Calculated properties

elementary step Al(C2H5)3F* + * → Al(C2H5)3* + F* on Al3Ti(110) with Al termination by harmonic transition-state theory on rev-vdW-DF2 (remark: this method missed its lab check on barriers; only an estimate, as no saddle converged; a reactant or product has no intact minimum) → base-10 logarithm of the forward reaction rate constant in s⁻¹ at 200 °C 5.0, base-10 logarithm of the forward reaction rate constant in s⁻¹ at 300 °C 6.5, base-10 logarithm of the forward reaction rate constant in s⁻¹ at 400 °C 7.5
reaction Ta(N(CH3)2)4(NH2)* → Ta(HN(CH3)2)(N(CH3)2)3(NH)* on N-terminated ε-TaN(10-11) by harmonic transition-state theory on r²SCAN+rVV10//rev-vdW-DF2 (remark: the same calculation in rev-vdW-DF2 missed its lab check on barriers) → base-10 logarithm of the forward reaction rate constant in s⁻¹ at 200 °C 1.8, base-10 logarithm of the forward reaction rate constant in s⁻¹ at 300 °C 3.6, base-10 logarithm of the forward reaction rate constant in s⁻¹ at 400 °C 4.9, base-10 logarithm of the reverse reaction rate constant in s⁻¹ at 300 °C 0.4